Computed values

rev-vdW-DF2 on r2SCAN+rVV10 geometries run on amorphous SiO2 of low density, one triplet O2 molecule, at one cell's bottleneck, centred 3.15 Å from the nearest atom of the undisturbed glass, closest contact O to O 3.12 Å (remark: not checked against measurements; the glass is a bond-switching model; the search can miss sites where the gas takes an electron or reacts; the top is approximate, as no saddle converged) finished: permeation barrier (highest point on the lowest-barrier path through the glass, relative to the free gas) = -0.16 eV, diffusion activation energy ED (maximum along the most favourable pathway through the glass, measured from the most stable site) = 0.07 eV